compound; symmetry; case; method; remark; result
Σ33 (441)[1-10] symmetric tilt grain boundary in CsCl-type IrAl; -; -; DFT (r2SCAN); not checked against measurements; W_sep 3.09 J/m2
beta-trisilicon tetranitride; P6_3/m, no. 176; Ag-on-Si substitution (Ag_Si), lowest-energy configuration for each charge state; DFT (r2SCAN); not checked against measurements; "charge-state -2 relaxation volume, Fermi level pinned to the valence band edge 15.0 Å^3; relaxation volume in charge state -2 with the Fermi level at the conduction band minimum 10.4 Å^3"
gas-phase dissociative electron attachment e⁻ + Hdmae → (CH3)2NCHCH2OH + H⁻; -; parent molecule: 2-dimethylaminoethanol; PBE0-D3(BJ)//ωB97X-D3(BJ); not checked against measurements; 0 K thermochemical limit for the reaction 3.12 eV
OH-covered am-InGaZnO4 in a rearranged geometry, with 1.7 × 10¹⁴ OH/cm² replaced by Br; -; cell area 1.16 nm²; r²SCAN+rVV10; one patch of a glass that a learned potential made; "highest occupied energy level in the top half of the slab with respect to vacuum -7.17 eV; LUMO level of the upper half of the slab relative to vacuum -4.85 eV"
gas-phase DEA reaction ZnCl(NiPr2) + e⁻ → Zn(NiPr2)⁻ + Cl; -; -; r²SCAN-D4//ωB97X-D3(BJ); not checked against measurements; 0 K thermochemical limit for the reaction 3.41 eV
rupture of the Si–N linkage of SiF3–N(SiH3)2 (a molecular model of silicon nitride) on reaction with the F⁻ ion in water; -; 3 added explicit waters, c(etchant) = 1 mol/L, along the associative path; LC-ωPBE-D3(BJ)/SMD//B3LYP-D4; this method missed its lab check; "ΔG‡ of TS4 (Si–N bond scission) measured from the separated reactants at 25 °C -21.3 kJ mol⁻¹; Gibbs free energy of the product complex relative to the separated reactants at 25 °C -47.7 kJ mol⁻¹"
H-passivated Si(100)-2×1 with each dimer atom bonded to one H; -; tricarbonyl(cycloheptatriene)molybdenum adsorbed, supercell area of 1.18 nm²; r²SCAN+rVV10; not checked against measurements; E_ads of the molecule (negative = bound) -0.55 eV
the reaction SiF2I* → SiFI* + F* on Ni/Si-terminated NiSi(111); -; -; rev-vdW-DF2; this method missed its lab check; activation barrier relative to the adsorbed reactant 0.81 eV
the aqueous cleavage of the Si-N bond of Si(NH2)3-NHSiF3 (a cluster model of silicon nitride) by H3PO4; -; 3 further explicit waters, etchant at 1 mol/L, associative path; ωB97M-V/SMD//B3LYP-D4; "this method missed its lab check; probably overstates the barrier, as another protonated group would leave first; ωB97M-V's Si-N barriers are far below those from measured etch rates"; "largest free energy barrier at 25 °C measured from the reactants or any preceding on- or off-pathway minimum 128.4 kJ mol⁻¹; base-10 logarithm of the per-bond Eyring rate in s⁻¹ at 25 °C and an etchant concentration of 1 mol L⁻¹ -9.7; log_10 of the second-order transition-state theory rate constant per bond in M⁻¹ s⁻¹ (25 °C, dilute limit) 8.9"
Σ5 (210)[001] symmetric tilt grain boundary in rock-salt ZrN; -; -; RPBE; not checked against measurements; W_sep 2.00 J/m2
non-crystalline In–Ga–Zn oxide with [In]:[Ga]:[Zn] = 4:2:3; -; "O atom (of a hydroxyl; neighbours In at 2.30 Å (which has 6 O), In at 2.33 Å (5 O), In at 2.33 Å (5 O); H at 0.971 Å; 0.97 Å from the defect) at interstitial H (charge -1; as a hydroxyl; nearest metals Zn at 2.5 Å, In at 2.7 Å, In at 2.7 Å, In at 2.9 Å and Ga at 3.1 Å)"; DFT (r2SCAN); "such values missed their lab check; a learned potential made the glass; it may ionize in a larger cell; metals trap two of the electrons, and in HSE06 such forms are almost never as stable as charge +1"; "¹⁷O C_Q -6.54 MHz; ηQ 0.45"
non-crystalline HfO2 with 6.7 surface OH groups per square nanometer; -; "reaction [C3H7O]* + HfCp(NMe2)3 → NMe2* + [C3H7O]Hf(C5H5)(NMe2)2 (HfCp(NMe2)3 = (cyclopentadienyl)tris(dimethylamido)hafnium) at a full inhibitor layer of isopropanol (bound by iPrOH + OH* → C3H7O* + H2O; 5.0 per nm²), supercell area of 1.19 nm²"; r²SCAN+rVV10; "not checked against measurements; from a constrained structure, not a true saddle; one patch of a glass that a learned potential made"; "apparent barrier (transition state vs. separated reactants) 4.13 eV; reaction barrier from the adsorbed state 4.90 eV"
SiMe2(NMe2)2 adsorbed on bare rutile SnO2(110); -; coverage 0.78 per nm², reacted: split into SiC4H12N (on O) and C2H6N (on Sn), 1 Si-N bond opened; RPBE-D3//r²SCAN+rVV10; "not checked against measurements; depends on the slab's thickness; other products may be lower"; adsorption energy of the reacted state relative to the gas-phase molecule (negative if exothermic) -2.14 eV
p(2×2) asymmetric-dimer structure of clean Si0.5Ge0.5(100); -; reaction SiHCl3 → SiHCl2* + Cl*, supercell area of 1.22 nm²; rev-vdW-DF2//r²SCAN+rVV10; "not checked against measurements; one random arrangement of the alloy"; ΔE_rxn (separated reactants → adsorbed products) -1.82 eV
the gas-phase dissociative ionization e⁻ + PtBr4 → PtBr3⁺ + Br + 2 e⁻; -; -; PBE0-D3(BJ)//ωB97X-D3(BJ); "not checked against measurements; a ground state's spin is unsure"; 0 K thermochemical limit for the reaction 11.32 eV
amorphous SiO2 with 4.1 OH per nm²; -; "reaction O-H* + Hf(OtBu)4 → O-Hf(OtBu)3* + tBuOH (Hf(OtBu)4 = tetrakis(tert-butoxo)hafnium) at a full inhibitor layer of trimethoxy(propyl)silane (bound by Si(nPr)(OMe)3 + H* → SiC5H13O2* + CH4O; 2.8 per nm²), less one molecule per cell,, 1.45 nm² cell"; optB88-vdW//r²SCAN+rVV10; "not checked against measurements; crowded by its periodic images; one patch of a glass that a learned potential made; the slab has a lower form"; reaction barrier from the adsorbed state 1.65 eV